When the etch step (*Si)SiF3 + H2O(g) → *SiH + SiF3(OH)(g) (H2O breaking the last Si-Si back bond; once the site has reacted with 2 HF) on Si(110), with one H on each top Si atom (1.25 nm² cell) is calculated with HSE06-D3(BJ)//r2SCAN+rVV10 (remark: not checked against measurements), the adsorption energy E<sub>ads</sub> before reaction (negative = exothermic) is -0.16 eV.